{"formula": "VW4Si3", "sg": "I4/mcm, tetragonal", "case": "(101) face, slab thickness = 6.4 Å", "xc": "r²SCAN", "work function [eV]": 4.57}
{"formula": "BaIrPdIn2", "sg": "P4/nmm, tetragonal", "case": "(100) face, slab thickness = 4.7 Å", "xc": "r²SCAN", "work function [eV]": 2.77}
{"formula": "Ir7Rh3", "sg": "C2/m, monoclinic", "case": "(010) face, slab thickness = 5.7 Å", "xc": "r2SCAN+SOC", "work function [eV]": 5.29}
{"formula": "BiAs3", "sg": "R-3m", "case": "(0001) surface, 7.3 Å film", "xc": "PBEsol", "mean distance to the nearest neighbour [Å]": 2.598, "distance between the film's outermost nuclei [Å]": 5.126, "shortest distance between two atoms [Å]": 2.519}
{"formula": "Sc3InBi2O4", "sg": "Amm2, orthorhombic", "xc": "HSE06", "calculated band gap [eV]": 0.00}
{"formula": "YNb2Al4", "sg": "I4/mmm", "xc": "rev-vdW-DF2", "density of states within about 0.4 eV of the Fermi level [states/eV per atom]": 0.609}
{"formula": "Pt5InGe", "sg": "P4/mmm, tetragonal", "case": "neutral Pt vacancy (12-fold site), relative to the pure elements, supercell of 28 atoms", "xc": "r2SCAN+SOC", "formation energy [eV]": 0.57}
{"formula": "Rb2TiCl4Br2", "sg": "I4/mmm, tetragonal", "xc": "N12-SX", "calculated widest gap near the Fermi level [eV]": 3.106, "calculated gap between filled and empty levels [eV]": 3.106}
{"formula": "Cd2MnHgTe4", "sg": "Pmm2, orthorhombic", "case": "Mn-site Fe, site fraction 1/4", "xc": "PBEsol", "calculated gap between filled and empty levels [eV]": 0.000}
{"formula": "LaRuSbO6", "sg": "P312, trigonal", "case": "(11-20) face, slab thickness = 5.3 Å", "xc": "r2SCAN+D3(BJ)", "magnetic moment [μB per atom]": 0.22}
{"formula": "Ca4Sn2N", "sg": "I41/amd, tetragonal", "case": "N-site C, site fraction 1/4", "xc": "HSE12s", "density of states within about 0.4 eV of the Fermi level [states/eV per atom]": 0.382}
{"formula": "HfZrPd4In2", "sg": "P-6m2, hexagonal", "case": "(11-20) face, slab thickness = 4.5 Å", "xc": "PBEsol", "surface energy [J/m²]": 1.48}
{"formula": "Si7C2Ge5", "sg": "C2, monoclinic", "xc": "MACE-MPA-0+D3(BJ) (machine-learned potential)", "formation energy [eV per atom]": 0.16}
{"formula": "chalcopyrite copper gallium selenide", "case": "Se-site S, site fraction 1/16", "xc": "HSE06", "calculated widest gap near the Fermi level [eV]": 1.403, "calculated gap between filled and empty levels [eV]": 1.403, "measured": "undoped CuGaSe2 (chalcopyrite, I-42d): band gap = 1.63 eV (298 K, one of two listed values)"}
{"formula": "1T-vanadium disulfide", "xc": "LDA", "density of states within about 0.4 eV of the Fermi level [states/eV per atom]": 0.696, "spin polarisation near the Fermi level [%]": 1.75, "largest spin moment on one atom [μB]": 0.169}
{"formula": "Al4TeSe2S", "sg": "P3m1, trigonal", "case": "S-site I, site fraction 1/4", "xc": "HSE03", "remark": "doubtful: the cell, or its vacuum, may be too small for this result", "calculated widest gap near the Fermi level [eV]": 0.219}
{"formula": "Zr4PtAg", "sg": "P4/mmm, tetragonal", "xc": "PBEsol", "bulk modulus [GPa]": 130}
{"formula": "PtAgO2", "sg": "P2/m, monoclinic", "case": "(001) face, slab thickness = 8.4 Å", "xc": "r²SCAN", "surface energy [J/m²]": 0.64}
{"formula": "Ti3Ir2Zn3", "sg": "P-62m, hexagonal", "case": "(10-10) face, slab thickness = 12.0 Å", "xc": "r2SCAN+SOC", "calculated band gap [eV]": 0.00}
{"formula": "MnCo4Ga5", "sg": "P4/mmm, tetragonal", "xc": "MACE-MPA-0 (machine-learned potential)", "remark": "without LO-TO splitting", "highest zone-center phonon [cm⁻¹]": 226}
{"formula": "Mg3Cd4S6Se", "sg": "Cm", "xc": "r²SCAN", "lattice constant a [Å]": 13.64, "lattice constant b [Å]": 4.119, "lattice constant c [Å]": 12.32}
{"formula": "Hf3NbN4", "sg": "C2/c, monoclinic", "xc": "OFR2", "remark": "doubtful: it includes the strain energy of another functional's geometry", "formation energy [eV per atom]": -1.82}
{"formula": "Cs2N3Br", "sg": "P4/mbm", "case": "(100) surface, 6.3 Å film", "xc": "MACE-MPA-0 (machine-learned potential)", "surface energy [J/m²]": 0.18}
{"formula": "VMoRu", "sg": "P4/nmm, tetragonal", "xc": "HSEsol", "calculated band gap [eV]": 0.00}
{"formula": "Fe2Pt2Ni5", "sg": "C2/m, monoclinic", "case": "(001) face, slab thickness = 18.7 Å", "xc": "r²SCAN", "density of states within about 0.2 eV of the Fermi level [states/eV per atom]": 0.846, "spin polarisation near the Fermi level [%]": -64.73, "largest spin moment on one atom [μB]": 3.282}
{"formula": "MoFeCo3", "sg": "P1", "xc": "CHGNet 0.3.0 (machine-learned potential)", "shear modulus (Hill average) [GPa]": 58.16, "Young's modulus (Hill average) [GPa]": 158.5, "Poisson's ratio (Hill average)": 0.363, "longitudinal speed of sound in a polycrystal [km/s]": 5.382, "transverse speed of sound in a polycrystal [km/s]": 2.498, "elastic Debye temperature [K]": 368.9}
{"formula": "NiSe2", "case": "sheet", "xc": "PBEsol", "ionization energy [eV]": 4.95}
{"formula": "Rh3CoAl4", "sg": "P4/mmm, tetragonal", "xc": "r²SCAN", "density of states within about 0.4 eV of the Fermi level [states/eV per atom]": 0.253, "spin polarisation near the Fermi level [%]": 24.92, "largest spin moment on one atom [μB]": 0.708}
{"formula": "BaCuO2", "sg": "P3121", "case": "(10-10) surface, 6.5 Å film", "xc": "MACE-MPA-0 (machine-learned potential)", "surface energy [J/m²]": 0.65}
{"formula": "SnSi7Ge8", "sg": "Pmm2, orthorhombic", "case": "Si-site Al (site 4 of 5), site fraction 1/14", "xc": "HSE06", "calculated widest gap near the Fermi level [eV]": 0.624, "calculated gap between filled and empty levels [eV]": 0.000}
{"formula": "CaLa2Cu3", "sg": "P4/mmm, tetragonal", "case": "La-site Ce, site fraction 1/8", "xc": "r²SCAN", "substitution energy [eV]": 0.26}
{"formula": "WAlN2", "sg": "P3m1, trigonal", "case": "(11-20) face, slab thickness = 6.0 Å", "xc": "PBEsol", "surface energy [J/m²]": 1.85}